Simulation summary

| formula | symmetry | case | theory | result |
|---|---|---|---|---|
| RuCoNi | I4mm | (100) surface, 10.2 Å film | r²SCAN | average nearest-neighbour interatomic distance 2.442 Å; distance between the top and bottom atomic planes of the slab 8.854 Å; shortest interatomic distance d_min 2.328 Å |
| Ti2PtAl3 | P63/mmc | (10-10) surface, 8.9 Å film | PBEsol | average nearest-neighbour interatomic distance 2.602 Å; distance between the top and bottom atomic planes of the slab 7.747 Å; shortest interatomic distance d_min 2.421 Å |
| GaAuZr | - | (11-20)-oriented film, ~9 Å thick, outermost Au replaced by Zn | PBEsol | average nearest-neighbour interatomic distance 2.646 Å; thickness between the outermost atoms 6.707 Å; dNN between a substituted site and the rest of the film 2.518 Å |
| VIr2Zn | P4/mmm | (110) surface, 5.9 Å film | r²SCAN | average nearest-neighbour interatomic distance 2.541 Å; distance between the top and bottom atomic planes of the slab 4.503 Å; shortest interatomic distance d_min 2.469 Å |